At the r2SCAN level, AlTiPd2 (space group P6_3/mmc, hexagonal) shows a total magnetic moment per atom of 0.00 μB per atom.